When monoclinic ordered Si₀.₇₅Ge₀.₂₅ (Cc, no. 9) is calculated with DFT (PBEsol), the lattice constant a is 9.446 Å, the lattice constant b is 6.690 Å, the lattice constant c is 6.687 Å, the density is 3.482 g/cm³, the mean distance to the nearest neighbour is 2.363 Å and the β of the conventional cell is 134.9 °.
Measurements on HfTiO4 (orthorhombic, Pbcn) find an optical gap of 3.42 eV (film, annealed, indirect allowed transition, XPS Hf:Ti 0.38:0.62, optical absorption). When HfTiO4 (I41md) is calculated with optB88-vdW, the calculated band gap is 2.38 eV.
When Al at the Zn position (AlZn) (site 2 of 2) in rhombohedral MgZn₂O₃ (R3, no. 146) (1/8 substitution) is calculated with DFT (PBEsol), the substitution energy is -2.50 eV.
We ran DFT (PBE) on orthorhombic Si₃CGe₂ (Imm2, no. 44) and found that its formation energy is 0.18 eV per atom.
We ran DFT (PBEsol) on trigonal InGaAlAs₃(112̄0) (P3m1, no. 156) (6.2 Å thick film) and found that its surface energy is 0.68 J/m².
When orthorhombic PtGe₂(001) (Pnnm, no. 58) (5.8 Å thick film) is calculated with DFT (r2SCAN), the surface energy is 1.04 J/m².
When an isolated sheet of trigonal YBr (P3̄m1, no. 164) (number of layers: 2) is calculated with DFT (LDA), the density of states within about 0.2 eV of the Fermi level is 1.374 states/eV per atom.
We ran PET-OMAD-S (machine-learned potential) on orthorhombic ordered W₀.₅Mo₀.₅(100) (Cmmm, no. 65) (7.9 Å thick film) and found that its surface energy is 3.98 J/m².
Experimentally, MgGeP2 (sphalerite, F-43m) has a density of 2.92 g/cm³ (298 K, X-ray). When MgGeP2 (I-42d) is calculated with DFT (PBE), the lattice constant a is 5.796 Å, the lattice constant c is 10.73 Å, the density is 2.926 g/cm³, the mean distance to the nearest neighbour is 2.404 Å and the shortest distance between two atoms is 2.355 Å.
We ran DFT (PBEsol) on β-MnO₂ (P4₂/mnm, no. 136) (remark: not the ground state) and found that its net magnetic moment is 1.00 μB per atom.
When L11 NiCu(101̄0) (3.6 Å thick film) is calculated with DFT (PBE), the density of states within about 0.2 eV of the Fermi level is 1.277 states/eV per atom, the spin polarisation near the Fermi level is -69.50 % and the largest spin moment on one atom is 0.659 μB.
When orthorhombic Ge₂SnSiO₈ (Pmmm, no. 47) is calculated with PBE+D3, the volume is 10.1 Å³ per atom.
Measurements on bulk SiO2 (quartz, P3121) find a band gap of 9.0 eV (approximate). When the (0001) surface of α-quartz SiO2 (P3221) (10.9 Å film) is calculated with DFT (PBEsol), the calculated band gap is 3.76 eV.
We ran rVV10 on tetragonal PbSnO₂ (I4̄m2, no. 119) and found that its lattice constant a is 7.943 Å and its lattice constant c is 10.01 Å.
When rhombohedral HfSiC₂(112̄0) (R3m, no. 160) (6.6 Å thick film) is calculated with DFT (PBEsol), the surface energy is 1.72 J/m².
When orthorhombic GeSi₅(100) (Imm2, no. 44) (7.8-Å-thick slab passivated with hydrogen) is calculated with HSE06@PBE, the calculated band gap is 1.90 eV.